DFT results

[r2SCAN] Si solute atom in the Σ9 (221)/[1-10] symmetric tilt GB of face-centred cubic Rh, substituting for Rh 0.6 Å from the boundary plane, one solute atom per 0.87 nm² (remark: this method missed its lab check): segregation energy from a substitutional site in bulk Rh (negative if bound) = -0.55 eV